DFT results

Measurements on In (tetragonal, I4/mmm) find a work function of 4.12 eV. The (001) facet of face-centered tetragonal In (6.9 Å thick film) was studied in DFT (PBE), where its work function equals 4.02 eV. A freestanding sheet of ordered FeS$_{0.5}$Se$_{0.5}$ (space group P4mm, tetragonal) (4L) was studied in rev-vdW-DF2 (remark: doubtful), where its mean distance to the nearest neighbour equals 2.194 Å, its height between the outermost atoms equals 18.37 Å and its mean spacing of the layers equals 5.251 Å. Within rev-vdW-DF2, a freestanding sheet of ordered HfS$_{0.5}$Se$_{1.5}$ (space group Pm, monoclinic) (number of layers: 1) is found to have an electron affinity of 5.24 eV. NbVO5 (space group Pmn21) was studied in DFT (PBE), where its volume equals 13.5 Å³/atom.